Calculated properties

Formula; Space group; Functional; Poisson's ratio (Hill); Longitudinal sound speed in the polycrystalline material [km s⁻¹]; Transverse wave speed cT in a polycrystalline solid [km s⁻¹]; θD from the mean sound velocity [K]
Rh-Al compound RhAl₃; Pm3̄m, cubic; WC; 0.350; 6.266; 3.012; 416.1